First-principles data

## monoclinic K$_{2}$Ca(SO$_{4}$)$_{2}$·H$_{2}$O (P2$_{1}$/m, No. 11), (010) surface, K termination above 2 O, from the bulk band edges
HSE06 results
IP: 6.70 eV

## stibivanite-2O (VSb$_{2}$O$_{5}$), (010) surface, O termination above Sb, from the bulk band edges
r²SCAN+U results
IP: 5.68 eV

## Al4SnO7 (Pmn21), (110) surface, ending in Al over O, from the bulk band edges
HSE06 results
IP: 7.56 eV

## monoclinic Ta$_{2}$Ti$_{2}$Cu$_{3}$O$_{12}$ (C2/m, No. 12), (001) surface, 2 O termination above O, from the bulk band edges
HSE06 results
IP: 8.18 eV

## triclinic NbY$_{3}$O$_{7}$ (P-1, No. 2), (102) surface, O termination above O and O, from the bulk band edges
HSE06 results
IP: 7.50 eV

## AgCd2GaS4 (I-42m), (110) surface, ending in AgGaS2 over S, from the bulk band edges
HSE06 results
IP: 6.58 eV

## tetragonal SnHg$_{2}$Se$_{4}$ (I-4, No. 82), (001) surface, a half layer of Hg termination above 2 Se, from the bulk band edges
r²SCAN+rVV10 results
IP: 5.66 eV

## Ag2GeTe3 (Cc), (11-1) surface, ending in half a plane of Ag over Te, from the bulk band edges
HSE06 results
IP: 5.07 eV

## Ba5Ir2O10 (C2221), (110) surface, ending in half a plane of Ba4O2 over O, from the bulk band edges
r2SCAN results
IP: 2.87 eV

## trigonal Ge$_{3}$TeSe$_{2}$ (P3m1, No. 156), (11-20) surface, Ge$_{3}$TeSe$_{2}$ termination above Ge$_{3}$TeSe$_{2}$, from the bulk band edges
r²SCAN+rVV10 results
IP: 4.70 eV

## monoclinic La$_{2}$SiO$_{5}$ (C2/c, No. 15), (20-1) surface, a half layer of O termination above O, from the bulk band edges
r2SCAN results
IP: 6.24 eV

## C6H6Cl2FeN2S2 (C2/c), (100) surface, ending in H over C, from the bulk band edges
r²SCAN+rVV10 results
IP: 3.00 eV

## tetragonal AlMg$_{2}$AgS$_{4}$ (I-42m, No. 121), (110) surface, AgAlS$_{2}$ termination above S, from the bulk band edges
HSE06 results
IP: 6.94 eV

## foordite Nb$_{2}$SnO$_{6}$, (100) surface, a half layer of Sn termination above O, from the bulk band edges
r2SCAN results
IP: 5.25 eV

## rhombohedral PtPbF$_{6}$ (R-3m, No. 166), (01-12) surface, F termination above 2 F, from the bulk band edges
r2SCAN results
IP: 8.44 eV

## tetragonal ScCaS$_{2}$F (P4/nmm, No. 129), (001) surface, S termination above Sc, from the bulk band edges
HSE06 results
IP: 5.79 eV

## orthorhombic antiperovskite Ca$_{3}$SiO (Pnma, No. 62), (010) surface, a half layer of Ca termination above CaSi, from the bulk band edges
HSE06 results
remark: The ionisation energy lies outside the usual range, so it may be wrong
IP: 2.07 eV

## tetragonal In$_{2}$CuAgS$_{4}$ (I-42m, No. 121), (102) surface, S termination above AgCuIn$_{2}$S$_{2}$, from the bulk band edges
HSE06 results
IP: 6.01 eV

## triclinic Na$_{2}$IrO$_{6}$H$_{6}$ (P-1, No. 2), (010) surface, H termination above O, from the bulk band edges
r²SCAN+rVV10 results
IP: 3.72 eV

## monoclinic AgZrO$_{5}$As (C2/c, No. 15), (11-1) surface, O termination above Zr, from the bulk band edges
HSE06 results
IP: 7.51 eV

## orthorhombic Sr$_{2}$PO$_{3}$N (Pnma, No. 62), (001) surface, Sr termination above 2 O, from the bulk band edges
HSE06 results
IP: 3.94 eV

## orthorhombic Ba$_{3}$SiI$_{2}$ (Fddd, No. 70), (111) surface, Ba termination above I, from the bulk band edges
r²SCAN+rVV10 results
IP: 2.50 eV

## MgZn2O3 (Cc), (010) surface, ending in MgZnO2 over Zn2O2, from the bulk band edges
HSE06 results
IP: 6.63 eV

## orthorhombic Ca$_{5}$Se$_{4}$S (Immm, No. 71), (105) surface, Ca$_{5}$Se$_{4}$S termination above Ca$_{5}$Se$_{4}$S, from the bulk band edges
HSE06 results
IP: 5.19 eV

## cubic IrMnTiGe (F-43m, No. 216), (111) surface, Ti termination above Ir, from the bulk band edges
HSE06 results
IP: 3.49 eV

## Sr2ZrTiO6 (I4/m), (001) surface, ending in Sr2O2 over ZrTiO4, from the bulk band edges
r2SCAN results
IP: 4.03 eV

## AlAsO4 (I-4), (112) surface, ending in half a plane of O over AlAs, from the bulk band edges
r2SCAN results
IP: 10.59 eV

## monoclinic Ga$_{2}$Ca$_{3}$Ge$_{4}$O$_{14}$ (C2, No. 5), (100) surface, O termination above Ca, from the bulk band edges
HSE06 results
IP: 8.58 eV

## BeZnSn2As4 (I-42m), (101) surface, ending in half a plane of Sn over As, from the bulk band edges
HSE06 results
IP: 5.12 eV

## C13H13AgN4O3S (P-1), (10-1) surface, ending in 2 H over C2H and C3H, from the bulk band edges
r²SCAN+rVV10 results
IP: 5.09 eV

## orthorhombic PdBa$_{2}$O$_{3}$ (Immm, No. 71), (101) surface, Ba termination above O, from the bulk band edges
HSE06 results
IP: 2.79 eV

## tetragonal SnBeSb$_{2}$ (I-42d, No. 122), (101) surface, Sb termination above Be, from the bulk band edges
r²SCAN+rVV10 results
IP: 4.80 eV